Computed values

VTiO3 (space group R3c), neutral O monovacancy (v_{O}), 40 atoms/cell / r2SCAN / M_tot per cell: 0.000 μ_B / largest on-site spin moment: 2.278 μ_B
CdPb5Se3Te3 (space group Pmm2), neutral Te antisite on the Pb site (TePb) (site 1 of 5), 24 atoms/cell / vdW-DF-cx (remark: doubtful: the moment doesn't fit the electron count, so bands are partly filled on this k-mesh) / M_tot per cell: 0.570 μ_B / largest on-site spin moment: 0.212 μ_B
tetragonal YOCl (space group P4/nmm), N on the O site (NO), 1 out of 8 / r2SCAN / M_tot per cell: 0.998 μ_B
chalcopyrite AlAgTe2, Hg on the Ag site (HgAg), 1 out of 8 / PBEsol (remark: doubtful) / M_tot per cell: 0.499 μ_B / largest on-site spin moment: 0.103 μ_B
CsAg2Br3 (space group Cmcm), S substituting for Br (4-fold site), 1 in 12 / LDA / M_tot per cell: 0.988 μ_B / largest on-site spin moment: 0.386 μ_B
Zn5Cd3Se8 (space group Pmm2), neutral interstitial H atom (H_{i}), 32 atoms/cell / N12 / M_tot per cell: 0.901 μ_B / largest on-site spin moment: 0.228 μ_B
cubic CaF2, Te on the Ca site (TeCa), 1 out of 8 / LDA / M_tot per cell: 2 μ_B / largest on-site spin moment: 1.214 μ_B
LaAsS (space group Pnma), neutral As-on-S antisite, 48-atom cell / r2SCANh / M_tot per cell: 1 μ_B / largest on-site spin moment: 0.287 μ_B
ScK2CsP2O8 (space group P-3m1), neutral K monovacancy (VK), 28 atoms/cell / PBEsol / M_tot per cell: 1 μ_B / largest on-site spin moment: 0.118 μ_B
chalcopyrite-type ZnSiP2, Pb on the Zn site (PbZn), 1 out of 8 / optB88-vdW (remark: doubtful) / M_tot per cell: 0.231 μ_B / largest on-site spin moment: 0.037 μ_B
rhombohedral Sb2Te3 (space group R-3m), Nb substituting for Sb, 1 in 14 / optB86b-vdW / M_tot per cell: 1.999 μ_B / largest on-site spin moment: 1.167 μ_B
B3 BeSe, Sn on the Se site (SnSe), 1 out of 27 / MS1 / M_tot per cell: 1.998 μ_B / largest on-site spin moment: 0.624 μ_B
Mg2NiBr6 (space group C2/m), Te substituting for Br (next to 2 Mg and 1 Ni), 1 in 18 / rVV10 / M_tot per cell: 5 μ_B / largest on-site spin moment: 1.417 μ_B
SnMn2MgO6 (space group R3), neutral Sn antisite on the Mn site (SnMn) (site 1 of 2), 40 atoms/cell / r2SCAN / M_tot per cell: 29 μ_B / largest on-site spin moment: 4.139 μ_B
HCuTlSO5 (space group P21/m), neutral O vacancy (site 1 of 4), 36-atom cell / PBEsol / M_tot per cell: 0.001 μ_B / largest on-site spin moment: 0.000 μ_B
SrO2 (space group Cmcm), Ce on the Sr site (CeSr), 1 out of 12 / MS-PBEl / M_tot per cell: 2 μ_B / largest on-site spin moment: 0.561 μ_B